Calculated properties

| Crystal | System | Method | Remark | Result |
|---|---|---|---|---|
| SiO₂(101) surface (α-cristobalite) bearing 4.9 OH/nm² as single silanols | reaction O-H* + ZrCl4 → O-ZrCl3* + HCl (first ligand exchange), surface cell area 1.63 nm² | transition-state theory on RPBE//r²SCAN+rVV10 | r2SCAN+rVV10 missed its lab check on barriers; a lower path may exist; the saddle may be that of another motion | log10 of the number of barrier crossings per second per free site from the gas at 1 Torr, 300 °C -4.5; log10 of the number of barrier crossings per second per free site from the gas at 1 Torr, 400 °C -3.6 |
| H/Ge(110) | reaction SnCl4(g) + H* → SnCl3* + HCl(g) (exchange with a surface group; the two bonds swap partners) at a surface Ge atom, surface cell area 1.36 nm² | transition-state theory on HSE06-D3(BJ)//r²SCAN+rVV10 | not checked against measurements | log10 of the number of barrier crossings per second per free site from the gas at 1 Torr, 300 °C -7.3; log10 of the number of barrier crossings per second per free site from the gas at 1 Torr, 400 °C -5.8; log10 of the number of barrier crossings per second per free site from the gas at 1 Torr, 500 °C -4.8; log10 of the rate coefficient in s⁻¹ for crossing the barrier out of the adsorbed state at 300 °C 0.1; log10 of the rate coefficient in s⁻¹ for crossing the barrier out of the adsorbed state at 400 °C 2.0; log10 of the rate coefficient in s⁻¹ for crossing the barrier out of the adsorbed state at 500 °C 3.5 |
| clean Si(001)-(2×1) surface | reaction Ge2H6(g) → Ge2H5* + H* (dissociative adsorption; Ge2H5 goes to the Ge atom and H to the Si atom) at neighbouring atoms of two dimers in one row (bare Si and bare Ge), surface cell area 2.36 nm² | transition-state theory on rev-vdW-DF2//r²SCAN+rVV10 | r2SCAN+rVV10 missed its lab check on barriers | log10 of the number of barrier crossings per second per free site from the gas at 1 Torr, 400 °C 3.2; log10 of the number of barrier crossings per second per free site from the gas at 1 Torr, 600 °C 2.7; log10 of the number of barrier crossings per second per free site from the gas at 1 Torr, 800 °C 2.4; log10 of the number of barrier crossings per second per free site from the gas at 1 Torr, 1000 °C 2.3; log10 of the rate coefficient in s⁻¹ for crossing the barrier out of the adsorbed state at 400 °C 9.8; log10 of the rate coefficient in s⁻¹ for crossing the barrier out of the adsorbed state at 600 °C 10.2 |
| pristine monoclinic HfO₂(001) | etch step CF4(g) → CF3 (on 1 Hf and 1 O) + F (on 2 Hf) (CF4 breaking its C-F bond), surface unit cell of 1.06 nm² | transition-state theory on rev-vdW-DF2//r²SCAN+rVV10 | not checked against measurements; the surface is metastable, as it has a lower form | common logarithm of the reaction frequency per free site in s⁻¹ at 25 °C, gas supplied at 1 Torr -19.4; common logarithm of the reaction frequency per free site in s⁻¹ at 250 °C, gas supplied at 1 Torr -10.2; common logarithm of the reaction frequency per free site in s⁻¹ at 600 °C, gas supplied at 1 Torr -5.1; log10 of the unimolecular rate constant in s⁻¹ at 25 °C, adsorbed state to transition state -11.7; log10 of the unimolecular rate constant in s⁻¹ at 250 °C, adsorbed state to transition state -1.5 |
| fluorinated wurtzite ZnO(10-10), with 11.9 F per nm² | ligand transfer F* + SiCl2(CH3)2 → Cl* + SiFCl(CH3)2, which hands Cl to a top Zn atom (originally bonded to 4 F and 1 O), 1.34 nm² cell | transition-state theory on ωB97M-V//r²SCAN+rVV10 | r2SCAN+rVV10 missed its lab check on barriers; a higher saddle may lie on the way; the surface is metastable, as it has a lower form | common logarithm of the reaction frequency per free site in s⁻¹ at 150 °C, gas supplied at 1 Torr 0.1; common logarithm of the reaction frequency per free site in s⁻¹ at 250 °C, gas supplied at 1 Torr 0.1; common logarithm of the reaction frequency per free site in s⁻¹ at 350 °C, gas supplied at 1 Torr 0.2; log10 of the unimolecular rate constant in s⁻¹ at 150 °C, adsorbed state to transition state 4.6; log10 of the unimolecular rate constant in s⁻¹ at 250 °C, adsorbed state to transition state 6.0; log10 of the unimolecular rate constant in s⁻¹ at 350 °C, adsorbed state to transition state 6.9 |
| otherwise H-covered 4H-SiC(000-1) with bilayer steps | reaction N2(g) → N2* (addition to dangling bonds; one N atom bonds to each site) at two neighbouring atoms of a step's edge (bare Si and bare Si), 2.62 nm² cell | transition-state theory on RPBE//r²SCAN+rVV10 | r2SCAN+rVV10 missed its lab check on barriers; a spin crossing wasn't calculated; a structure isn't fully relaxed; its electronic state is in doubt | log10 of the number of barrier crossings per second per free site from the gas at 1 Torr, 1100 °C 2.3; log10 of the number of barrier crossings per second per free site from the gas at 1 Torr, 1350 °C 2.6; log10 of the number of barrier crossings per second per free site from the gas at 1 Torr, 1600 °C 2.8 |
| Si(100) 2×1 with both atoms of every dimer bearing one H | etch step Cl2(g) → Cl (on a further Si) + Cl (on the site's own Si and its neighbour Si), with the surface's Si-Si parted (the first reaction of Cl2 near the Si-H end group's bond of (*Si)2(*SiH)SiH), surface unit cell of 1.18 nm² | transition-state theory on r²SCAN+rVV10 | this method missed its lab check on barriers; another bond may react more easily | common logarithm of the reaction frequency per free site in s⁻¹ at 25 °C, gas supplied at 1 Torr 0.7; common logarithm of the reaction frequency per free site in s⁻¹ at 250 °C, gas supplied at 1 Torr 1.6; common logarithm of the reaction frequency per free site in s⁻¹ at 600 °C, gas supplied at 1 Torr 2.3; log10 of the unimolecular rate constant in s⁻¹ at 25 °C, adsorbed state to transition state 6.5; log10 of the unimolecular rate constant in s⁻¹ at 250 °C, adsorbed state to transition state 9.1; log10 of the unimolecular rate constant in s⁻¹ at 600 °C, adsorbed state to transition state 10.4 |
| β-Si₃N₄(0001) with surface group densities of 6.0 nm⁻² for NH₂ and 6.0 nm⁻² for NH | etch step (*N)ZrF3 + H2O(g) → *NH + ZrF3(OH)(g) (H2O breaking the last Zr-N back bond; once the site has reacted with 2 HF; Zr in place of the reacting Si atom; the site also has a dative bond to *NH2), 1.50 nm² supercell | transition-state theory on r²SCAN+rVV10 | this method missed its lab check on barriers; the products lie above the transition state | decadic logarithm of the barrier-crossing frequency per vacant site in s⁻¹ from the gas at 1 Torr and 25 °C 1.4; decadic logarithm of the barrier-crossing frequency per vacant site in s⁻¹ from the gas at 1 Torr and 250 °C 1.3; decadic logarithm of the barrier-crossing frequency per vacant site in s⁻¹ from the gas at 1 Torr and 600 °C 1.3; common logarithm of the rate coefficient in s⁻¹ for crossing the barrier from the adsorbed state at 25 °C 3.4; common logarithm of the rate coefficient in s⁻¹ for crossing the barrier from the adsorbed state at 250 °C 7.3; common logarithm of the rate coefficient in s⁻¹ for crossing the barrier from the adsorbed state at 600 °C 9.3 |
| hydroxylated (1̄11) surface of monoclinic ZrO₂, bearing 4.5 bridging OH groups per square nanometre | reaction O-Hf(NMe2)3* + H2O → O-Hf(NMe2)2(OH)* + HNMe2 (co-reactant's ligand exchange; following O-H* + Hf(NMe2)4 → O-Hf(NMe2)3* + HNMe2; the grafted Hf is bonded to two O of the surface), surface cell area 1.33 nm² | transition-state theory on r²SCAN+rVV10 | this method missed its lab check on barriers; the barrier may be largely the molecule's release from another site | log10 of the number of barrier crossings per second per free site from the gas at 1 Torr, 300 °C 1.6; log10 of the number of barrier crossings per second per free site from the gas at 1 Torr, 400 °C 1.7; log10 of the rate coefficient in s⁻¹ for crossing the barrier out of the adsorbed state at 100 °C -3.3; log10 of the rate coefficient in s⁻¹ for crossing the barrier out of the adsorbed state at 200 °C 0.1; log10 of the rate coefficient in s⁻¹ for crossing the barrier out of the adsorbed state at 300 °C 2.3; log10 of the rate coefficient in s⁻¹ for crossing the barrier out of the adsorbed state at 400 °C 3.9 |
| GaAs(001)-β2(2×4), clean | reaction H2S(g) → SH* + H* (dissociative adsorption; SH goes to the Ga atom and H to the As atom) at a threefold atom at the trench's edge and the dimer atom that it bears (bare Ga and bare As), surface cell area 2.55 nm² | transition-state theory on RPBE//r²SCAN+rVV10 | r2SCAN+rVV10 missed its lab check on barriers | log10 of the number of barrier crossings per second per free site from the gas at 1 Torr, 400 °C -1.2; log10 of the number of barrier crossings per second per free site from the gas at 1 Torr, 550 °C -0.5; log10 of the number of barrier crossings per second per free site from the gas at 1 Torr, 700 °C 0.0 |